Relaxed structures from a DFT study of interstitial Cu near the interface of SiO2 on Si(001) (model 2)

They can include metastable forms and reference structures, such as a clean host or a free molecule. Learned potentials proposed many of the starting structures, and made any amorphous part.

A periodic cell (CuH12O168Si334, net moment 1 μB), relaxed in HSE06:
515
Lattice="12.1738 12.1738 0 -12.1738 12.1738 0 0.0833 -0.0539 29.9199" pbc="T T T"
H -0.073 8.159 0.073
H -0.074 20.336 0.074
Si -3.125 6.941 0.23
Si -3.125 19.115 0.232
Si -5.144 10.744 0.553
Si 7.029 10.741 0.553
Si 4.106 5.25 0.686
O -4.336 7.923 0.69
O 7.836 7.921 0.694
Si 4.107 17.423 0.686
Si -11.241 12.575 0.837
Si 0.932 12.576 0.838
O -3.575 5.569 0.955
O -3.574 17.741 0.953
Si -2.12 3.006 1.111
O 3.887 6.798 1.089
Si -1.028 7.746 1.113
Si -2.121 15.181 1.112
O 3.889 18.971 1.09
Si -1.029 19.92 1.114
Si 0.013 4.095 1.239
O -10.129 11.424 1.171
O 2.044 11.425 1.171
H -8.648 13.398 1.167
H 3.528 13.395 1.167
Si -7.261 13.927 1.246
Si 4.915 13.925 1.245
Si 0.012 16.268 1.24
Si -1.262 11.636 1.285
Si 10.912 11.634 1.283
O 2.986 9.097 1.907
O 2.986 21.271 1.908
Si -4.862 8.843 1.959
Si 7.311 8.841 1.962
Si -6.021 12.222 2.228
Si 6.154 12.219 2.228
Si 1.129 2.333 2.309
Si -3.439 4.587 2.256
Si 1.129 14.507 2.309
Si -3.44 16.762 2.257
Si 3.543 7.651 2.436
Si -7.434 15.93 2.383
Si 4.741 15.928 2.383
Si 3.544 19.824 2.435
Si -0.128 6.064 2.484
Si -1.181 9.647 2.486
Si -9.66 10.56 2.474
Si 2.514 10.56 2.473
Si -2.251 13.32 2.5
Si 9.924 13.318 2.498
Si -0.129 18.239 2.484
Si -1.182 21.82 2.486
Si -6.584 8.005 3.525
Si 5.588 8.004 3.527
Si -3.144 9.187 3.635
Si 9.03 9.186 3.637
Si -7.816 11.494 3.626
Si 4.358 11.492 3.626
Si -4.243 12.832 3.65
Si 7.934 12.829 3.648
Si -5.437 16.443 3.551
Si 6.738 16.441 3.55
Si 2.957 3.001 3.687
Si 1.793 6.673 3.716
Si 2.957 15.174 3.686
Si 1.792 18.846 3.714
Si -1.903 5.455 3.841
Si 0.637 10.216 3.842
Si -1.903 17.63 3.841
Si 0.636 22.39 3.843
Si -0.526 1.81 3.886
Si -0.526 13.985 3.887
Si -6.043 6.124 4.904
Si 6.13 6.124 4.907
Si -7.234 9.715 5.029
Si 4.94 9.715 5.031
Si -3.683 10.992 5.028
Si 8.493 10.991 5.03
Si -8.494 13.337 4.981
Si 3.68 13.335 4.979
Si -4.866 14.649 5.002
Si 7.312 14.646 4.997
Si 2.391 4.833 5.057
Si -2.538 7.35 5.055
Si 0.048 12.103 5.136
Si 2.39 17.006 5.055
Si -2.538 19.523 5.057
Si 0.047 24.276 5.137
Si -1.201 3.651 5.169
Si 1.223 8.424 5.18
Si -1.202 15.826 5.17
Si 1.22 20.597 5.179
Si 4.291 5.476 6.312
Si 5.492 13.997 6.349
Si 4.292 17.647 6.307
Si -4.319 6.7 6.412
Si -0.675 7.884 6.438
Si -9.07 9.089 6.406
Si 3.105 9.091 6.412
Si -5.469 10.36 6.414
Si 6.706 10.357 6.415
Si -1.838 11.536 6.407
Si 10.336 11.534 6.412
Si -10.278 12.734 6.419
Si 1.895 12.734 6.42
Si -6.687 14.002 6.357
Si -3.062 15.204 6.433
Si 9.113 15.202 6.432
Si -4.32 18.874 6.414
Si -0.675 20.057 6.441
Si 0.619 4.267 6.492
Si 0.618 16.442 6.493
Si 3.683 7.267 7.749
Si -6.077 12.187 7.743
Si 6.098 12.183 7.741
Si -7.29 15.832 7.72
Si 4.89 15.826 7.707
Si 3.681 19.439 7.742
Si 1.252 2.393 7.772
Si -3.672 4.869 7.766
Si -0.031 6.085 7.819
Si -4.896 8.528 7.771
Si 7.279 8.527 7.774
Si -1.238 9.726 7.781
Si -9.691 10.916 7.77
Si 2.483 10.918 7.776
Si -2.433 13.363 7.762
Si 9.739 13.363 7.766
Si 1.253 14.568 7.771
Si -3.673 17.044 7.769
Si -0.033 18.26 7.823
Si -1.238 21.897 7.787
Si -0.587 1.773 9.116
Si 3.069 3.034 9.114
Si 1.833 6.713 9.118
Si -6.711 7.911 9.128
Si 5.466 7.913 9.136
Si -3.066 9.117 9.124
Si 9.106 9.114 9.13
Si 0.619 10.332 9.109
Si -7.883 11.566 9.114
Si 4.295 11.567 9.118
Si -4.249 12.757 9.112
Si 7.922 12.753 9.112
Si -0.588 13.949 9.115
Si 3.08 15.203 9.101
Si -5.485 16.423 9.129
Si 6.689 16.417 9.121
Si 1.835 18.886 9.117
Si 0.623 22.505 9.11
Si -1.854 5.457 9.153
Si -1.857 17.633 9.159
Si 2.44 4.871 10.45
Si 2.46 17.039 10.433
Si -1.229 3.594 10.457
Si -6.072 6.094 10.466
Si 6.104 6.097 10.481
Si -2.448 7.313 10.483
Si 1.222 8.535 10.496
Si -7.305 9.752 10.48
Si 4.872 9.755 10.487
Si -3.646 10.945 10.486
Si 8.525 10.942 10.49
Si 0.022 12.132 10.504
Si -8.509 13.368 10.481
Si 3.674 13.374 10.483
Si -4.878 14.564 10.463
Si 7.288 14.559 10.461
Si -1.231 15.769 10.457
Si -2.451 19.486 10.497
Si 1.229 20.71 10.498
Si 0.019 24.302 10.507
Si 0.624 16.401 11.749
Si 0.6 4.247 11.778
Si 4.27 5.485 11.807
Si -4.262 6.722 11.841
Si -0.63 7.938 11.842
Si 3.038 9.188 11.85
Si -5.478 10.359 11.827
Si 6.694 10.369 11.84
Si -6.684 13.94 11.845
Si -3.056 15.146 11.816
Si 9.119 15.126 11.803
Si 4.278 17.653 11.804
Si -0.626 20.12 11.842
Si -9.128 9.188 11.857
Si -1.809 11.503 11.863
Si 10.364 11.493 11.867
Si -10.315 12.736 11.865
Si 1.866 12.732 11.859
Si 5.485 13.963 11.862
Si -4.271 18.919 11.866
Si 1.243 2.436 13.124
Si -3.674 4.815 13.075
Si -0.057 6.068 13.115
Si 3.676 7.34 13.123
Si 1.265 14.61 13.113
Si -7.29 15.804 13.129
Si -3.662 17.011 13.093
Si 0.006 18.237 13.062
Si 3.698 19.51 13.122
Si -4.821 8.594 13.201
Si 7.345 8.615 13.228
Si -6.144 12.108 13.249
Si -2.46 13.315 13.199
Si 9.707 13.301 13.197
Si 4.906 15.832 13.163
Si -1.191 9.722 13.309
Si -9.745 10.944 13.337
Si 2.433 10.941 13.334
Si 6.03 12.126 13.258
Si -1.2 21.887 13.325
Si -0.581 1.785 14.432
Si -1.905 5.413 14.445
Si 1.792 6.74 14.357
Si -0.556 13.955 14.418
Si -1.834 17.698 14.429
Si 1.816 18.92 14.358
Si 3.077 3.033 14.48
Si -6.651 7.958 14.493
Si 5.491 7.977 14.489
Si 3.083 15.217 14.482
Si 6.745 16.434 14.514
Si -5.508 16.472 14.514
Si -4.297 12.664 14.569
Si 7.87 12.687 14.586
Si -3.036 9.155 14.68
Si 9.136 9.151 14.71
Si 0.604 10.34 14.748
Si -7.908 11.493 14.74
Si 4.26 11.501 14.741
Si 0.602 22.516 14.754
Si 2.528 4.979 15.659
Cu -3.39 16.42 15.663
Si 2.553 17.165 15.667
Si -1.215 3.584 15.758
Si -5.814 6.2 15.79
Si 6.291 6.236 15.802
Si -2.772 7.103 15.842
Si -4.826 14.549 15.843
Si 7.396 14.608 15.838
Si -1.118 15.756 15.766
Si -8.522 13.452 15.943
Si 3.66 13.464 15.939
Si -2.785 19.282 15.886
Si -0.029 0.14 15.999
Si 1.15 8.344 15.955
Si -0.002 12.317 15.987
Si 1.167 20.522 15.954
Si -7.31 9.563 16.099
Si 4.848 9.574 16.105
Si -3.688 10.966 16.132
Si 8.481 10.979 16.14
O -4.303 6.653 16.408
O -4.372 18.884 16.417
Si 0.601 4.472 16.91
Si 4.188 6.038 16.995
Si 0.634 16.704 16.958
Si 4.234 18.21 17
Si -0.695 7.275 17.101
Si -0.697 19.474 17.073
Si -2.054 12.413 17.198
Si 10.098 12.438 17.227
Si -6.653 14.164 17.206
Si 5.555 14.16 17.175
Si -2.799 14.718 17.218
Si 9.344 14.763 17.171
Si 3.194 8.224 17.272
Si -10.394 13.094 17.327
Si 1.791 13.117 17.328
Si 3.216 20.391 17.265
Si -5.431 9.97 17.528
Si 6.741 9.96 17.528
O -0.061 5.84 17.551
O -0.057 18.054 17.591
O -6.871 15.534 18.043
O 5.304 15.512 18.041
H -10.017 11.972 18.222
H 2.159 12 18.231
O 5.994 13.025 18.239
O -6.203 13.041 18.277
Si 1.454 3.013 18.486
O -0.845 8.041 18.516
Si 1.459 15.203 18.508
O -0.853 20.306 18.453
O -3.05 3.354 18.631
Si 4.254 4.422 18.672
O -3.028 15.435 18.691
Si 4.273 16.583 18.674
O 2.982 8.505 18.882
O 3.003 20.676 18.875
O 2.886 3.615 19.002
Si -6.164 11.612 19.014
Si 6.019 11.611 19.004
O 2.895 15.797 19.023
O -2.209 10.16 19.129
O 9.896 10.173 19.187
Si -4.894 8.411 19.345
Si 7.286 8.4 19.331
O -3.342 7.876 19.42
Si -1.658 11.658 19.372
Si 10.488 11.661 19.392
O -3.338 20.024 19.394
O -5.911 7.138 19.492
O 6.255 7.137 19.49
Si -1.917 8.638 19.536
Si -1.929 20.818 19.515
O -7.64 11.348 19.631
O 4.54 11.366 19.626
O 0.478 2.958 19.776
O -0.096 11.72 19.838
O 0.477 15.125 19.794
O -0.117 23.867 19.847
O 4.869 4.95 20.068
O 4.893 17.116 20.067
O -5.104 11.694 20.238
O 7.072 11.708 20.234
Si 8.905 15.384 20.232
Si -3.259 15.345 20.296
Si 2.936 8.318 20.491
H 7.081 9.218 20.548
O 7.892 14.164 20.512
Si 2.94 20.483 20.482
Si 5.384 6.369 20.636
H -5.12 9.229 20.556
O -2.52 12.234 20.614
O 9.649 12.267 20.638
O -4.272 14.135 20.61
Si 5.391 18.539 20.638
O -9.847 12.187 20.792
O 2.34 12.193 20.804
O -1.853 2.896 20.936
O 1.444 7.898 20.947
O 1.448 20.052 20.926
O -1.188 20.798 20.937
O -3.921 4.502 20.967
O 4.075 7.266 20.985
O -1.192 8.655 20.967
Si -8.528 11.253 20.972
Si 3.663 11.26 20.971
Si -4.041 12.598 21.039
Si 8.119 12.647 21.015
O -1.84 15.056 21.001
O -3.92 16.655 20.985
O 4.079 19.433 20.981
Si -0.272 2.768 21.183
O -8.948 9.719 21.197
O 3.239 9.728 21.196
Si -11.424 12.111 21.163
Si 0.764 12.111 21.167
Si -0.252 14.936 21.214
O 0.184 1.328 21.747
Si 0.026 7.907 21.726
Si 0.029 20.066 21.704
O -0.461 6.375 21.823
O 0.204 13.495 21.772
O -0.453 18.534 21.818
O -5.853 5.994 21.919
O -5.855 18.167 21.913
O -7.638 11.696 22.235
O 4.553 11.697 22.236
O 0.122 3.857 22.288
O 0.626 10.977 22.279
O 0.156 16.028 22.311
Si -4.832 16.962 22.304
Si 7.35 16.963 22.296
O 0.631 23.17 22.296
H -4.201 12.394 22.479
H 7.934 12.505 22.46
O 6.592 15.596 22.745
O -5.601 15.604 22.758
Si -0.167 5.283 22.961
Si -0.16 17.457 22.969
O 0.119 20.809 23.15
O 0.115 8.637 23.177
O -3.917 5.218 23.573
Si 0.047 10.212 23.558
O -3.925 17.396 23.58
Si 0.048 22.377 23.554
O 1.146 5.775 23.737
O -7.196 13.733 23.736
O 4.987 13.737 23.733
O -1.462 10.747 23.806
O 10.712 10.731 23.806
Si -7.572 12.171 23.77
Si 4.611 12.175 23.77
O 1.142 17.968 23.75
O -1.361 5.291 24.03
O -1.365 17.46 24.025
Si -6.071 14.818 24.092
Si 6.115 14.819 24.084
O -9.018 11.914 24.444
O 3.163 11.922 24.44
Si -2.754 4.79 24.623
O -6.453 11.385 24.613
O 5.724 11.389 24.62
Si -2.758 16.967 24.624
O -2.627 3.18 24.754
O -3.965 10.624 24.792
O 8.21 10.622 24.793
O -4.85 14.042 24.836
O 7.332 14.044 24.834
O -2.636 15.356 24.756
O 0.977 10.505 24.853
O 0.977 22.655 24.855
O 3.224 5.233 25.042
O 5.605 6.344 24.968
O -5.852 8.872 24.974
O 6.322 8.871 24.968
Si -2.45 11.096 25.037
Si 9.727 11.09 25.036
O 3.227 17.4 25.037
O 5.602 18.524 24.968
O -6.721 15.906 25.079
O 5.467 15.913 25.065
Si 1.64 5.404 25.212
O -2.527 12.712 25.228
O 9.654 12.708 25.223
Si 1.646 17.582 25.218
Si -5.448 10.385 25.359
Si 6.727 10.383 25.36
Si 4.733 5.093 25.509
Si -9.792 10.976 25.497
Si 2.387 10.988 25.495
Si -3.351 14.09 25.454
Si 8.832 14.087 25.451
Si 4.737 17.267 25.503
O 0.972 3.979 25.638
O 0.971 16.159 25.641
Si -6.138 7.594 25.899
Si 6.036 7.594 25.894
O -8.872 9.711 25.904
O 3.3 9.717 25.899
O -2.993 5.467 26.077
O -2.991 17.646 26.078
O 1.256 6.621 26.212
O -1.862 10.193 26.239
O 10.312 10.191 26.242
O 1.272 18.797 26.223
O -9.274 14.616 26.58
O 2.901 14.624 26.575
O 7.358 7.24 26.75
Si 1.373 2.911 26.795
O -4.816 7.237 26.752
Si 1.373 15.089 26.795
O 0.441 1.563 26.855
O -7.336 7.901 26.936
O 4.834 7.902 26.926
O -10.05 11.756 26.883
O 2.132 11.765 26.884
O 0.442 13.741 26.855
O -5.517 10.547 26.987
O 6.658 10.54 26.988
O -3.412 14.385 27.038
O 8.771 14.381 27.035
O 4.734 5.147 27.123
O 4.736 17.316 27.118
H -8.557 14.818 27.187
H 3.615 14.811 27.189
Si -3.91 6.018 27.292
Si -8.451 8.995 27.301
Si 3.72 8.996 27.293
Si -3.91 18.196 27.291
O -0.162 8.509 27.514
O -0.159 20.683 27.518
Si 1.08 7.433 27.601
Si -1.05 9.881 27.588
Si 1.085 19.609 27.611
Si -1.05 22.053 27.59
Si -11.28 12.405 27.692
Si 0.896 12.408 27.691
O -4.876 16.979 27.773
O 7.299 16.974 27.774
O 2.416 8.295 27.934
O -0.17 11.212 27.871
O 2.419 20.472 27.948
O -0.175 23.386 27.877
O -6.753 15.083 28.103
O 5.419 15.079 28.101
O 1.155 3.698 28.172
O 1.155 15.874 28.173
Si -6.409 16.673 28.165
Si 5.765 16.669 28.163
O -7.753 10.04 28.334
O 4.418 10.037 28.331
O -6.688 12.458 28.292
O 5.488 12.454 28.292
Si -6.346 10.863 28.371
Si 5.827 10.858 28.37
O -3.042 6.579 28.543
O -2.886 12.331 28.532
O 9.286 12.327 28.532
O -3.043 18.757 28.544
Si -3.308 13.891 28.556
Si 8.869 13.889 28.553
O 0.91 6.283 28.747
O -2.172 9.793 28.775
O 0.911 18.459 28.754
O -2.173 21.963 28.777
Si -6.324 13.838 29.061
Si 5.851 13.835 29.059
O -10.901 12.902 29.188
O 1.272 12.903 29.188
Si 1.302 4.797 29.322
O -4.731 13.978 29.307
O 7.444 13.979 29.301
Si 1.302 16.971 29.325
O -2.32 2.65 29.424
O -2.322 14.828 29.425
Si -2.78 11.093 29.608
Si 9.393 11.09 29.608
O -6.697 17.291 29.618
O 5.475 17.29 29.615
O 2.863 4.742 29.796
O 2.863 16.914 29.799
